DFT results

* orthorhombic Na2FeC5N6H4O3 (space group No. 58), (001) biaxial strain, ε∥ = -3%, ε⊥ = 0: PET-MAD-S 1.6 (machine-learned potential) strain-induced change in total energy 3.716 meV/atom, average in-plane normal stress (+ tensile, − compressive) -1.600 GPa